Crystal & Symmetry & System & Method & a-axis lattice constant [angstrom] & c lattice constant [angstrom] & ⟨d⟩ from the doped site to its 2 NNs [angstrom] & Atomic volume change ΔΩ/Ω$_0$ [%] \\
\hline
Mn2FeGaN & P4/mmm & V substituting for Mn, 1 in 12 & PBEsol & 3.722 & 3.722 & 1.889 & 0.894 \\